Simulation summary

crystal, space group, system, functional, remark, result
CaCuSF, #129, "point defect N_S, in the growth regime where the defect forms most readily", r2SCAN with HSE06 band edges, -, formation energy with Fermi level at valence band top (charge -1) 5.02 eV
V2WO8, Cm, interstitial H, DD-RSH-CAM, further charges may be stable, transition level above valence band (+1/0) 2.38 eV; transition level below conduction band (+1/0) 1.37 eV
ordered Hf0.5Ti0.5As (10-10) surface, #186, As (out of HfTiAs) termination above HfTi (out of HfTiAs) and 2 As, r2SCAN, -, surface energy 1.18 J/m²
ScGe3 (001) surface, #63, ScGe3 termination above ScGe3, r2SCAN, -, surface energy 1.06 J/m²
CuRuF6 (10-1) surface, #2, "half a plane of F termination above 2 F and CuRu, from the bulk band edges", r2SCAN, -, electron affinity 6.91 eV
zinc-blende GaAs, #216, (H_i–V_Ga) defect complex, HSE06, v_Ga–H_i can rearrange into a lower defect; another spin is within 0.1 eV, net spin moment (charge 0) 2 μB
ordered Hf0.5Zr0.5O2, #7, "(Al_Hf–Al_Hf) defect complex, ordered alloy", HSE06, the host may rearrange around Al_Hf–Al_Hf(0), transition level above valence band (0/-2) 1.70 eV; transition level below conduction band (0/-2) 3.89 eV
Ti8CN4 (10-11) surface, #166, 2 N termination above 4 Ti, r2SCAN, -, work function 5.18 eV
ordered BeTe0.5Se0.5, #122, -, r2SCAN, -, energy above hull 28 meV/atom; cohesive energy 3.77 eV/atom; density 4.71 g/cm³; formation energy with spin-orbit coupling -0.667 eV/atom
La2N, #166, -, r2SCAN+rVV10, -, exfoliation energy 86.6 meV/Å²; exfoliation energy 346 meV/atom; layer states at Fermi level 0.51 per eV per atom; layer work function 3.38 eV; layer thickness between outermost nuclei 2.81 Å
Mg3HgSe4, P-43m, "Al on Mg's site, in the growth that favours it most", r2SCAN+rVV10 with HSE06 band edges, -, formation energy with Fermi level in mid gap -0.24 eV
β-Ga2O3, -, (F_O–Al_Ga) defect complex, HSE06, shallow levels aren't counted, only stable charge 1 e
ZnGeAs2, R3m, "(10-11) surface, ending in Zn over As", r2SCAN, -, work function 4.82 eV
Sr3Pd, #63, -, r2SCAN+rVV10, -, energy of formation -0.33 eV per atom
SnTaS2, P63/mmc, "neutral Sn vacancy, Sn-rich", r2SCAN, -, defect formation energy 0.38 eV
FeCo3 (110) surface, #225, FeCo3 termination above FeCo3, r2SCAN, -, surface energy 2.45 J/m²
Y3CuO6, #2, "point defect V_Y, lattice site 2i, frac. coords [0.39, 0.47, 0.73]", r2SCAN with HSE06 band edges, further charges may be stable, unpaired electrons (charge +2) 1; unpaired electrons (charge +1) 2; unpaired electrons (charge 0) 1; unpaired electrons (charge -1) 0.00; unpaired electrons (charge -2) 1; unpaired electrons (charge -3) 0.00
Ba5Si2N6, #19, "point defect Tb_Ba, at (0.17, 0.74, 0.23), Wyckoff 4a", r2SCAN with HSE06 band edges, further charges may be stable, unpaired electrons outside 4f shells (charge +1) 0.00; unpaired electrons outside 4f shells (charge 0) 1
CuSi2P3, #9, "point defect P_i, in the growth regime where the defect forms most readily", r2SCAN with HSE06 band edges, -, formation energy with Fermi level at valence band top (charge 0) 4.30 eV; formation energy with Fermi level at valence band top (charge -1) 4.35 eV
MgCuP, Pnma, "(210) surface, ending in P over Mg, from the bulk band edges", HSE06, -, ionization potential 4.26 eV
Ba3Mn2O8, R-3m, "(0001) surface, ending in Ba over 3 O", r2SCAN+U, -, surface energy 0.50 J/m²
Mg2AsN3, Cmc21, "O on N's site, site 8b at 0.15 0.19 0.41", r2SCAN with HSE06 band edges, -, transition level above valence band (+1/-1) 3.07 eV; transition level below conduction band (+1/-1) 1.03 eV
w-BN, #186, self-trapped hole, r2SCAN, no self-trapped carrier was found, trapping energy 0.00 eV
Gd2OSe2 (100) surface, #62, "Se termination above Gd, from the bulk band edges", HSE06, -, ionization potential 5.51 eV